First-principles data

Within PBE0-D3(BJ)//ωB97X-D3(BJ), the gas-phase dissociative ionization e⁻ + SnH3(hmds) → SnH2(hmds) + H⁺ + 2 e⁻ (hmds: bis(trimethylsilyl)amido) (remark: not checked against measurements) is found to have a reaction threshold energy from thermochemistry at 0 K of 16.64 eV.

the gas-phase dissociative electron attachment e⁻ + Mg(EtCp)F → MgF⁻ + EtCp was studied in B2GP-PLYP-D3(BJ)//ωB97X-D3(BJ) (remark: not checked against measurements), where its reaction threshold energy from thermochemistry at 0 K equals 2.19 eV.

the gas-phase dissociative electron attachment e⁻ + Si(GeH3)(NMe2)3 → Si(GeH3)(NMe2)2⁻ + NMe2 was studied in B2GP-PLYP-D3(BJ)//ωB97X-D3(BJ) (remark: not checked against measurements), where its reaction threshold energy from thermochemistry at 0 K equals 2.72 eV.

Within B2GP-PLYP-D3(BJ)//ωB97X-D3(BJ), the gas-phase dissociative electron attachment e⁻ + MnCp(CO)(CNMe) → Mn(CO)(CNMe) + Cp⁻ (CNMe: methyl isocyanide) (remark: not checked against measurements; a ground state's spin is unsure; spin-contaminated) is found to have a reaction threshold energy from thermochemistry at 0 K of 1.70 eV.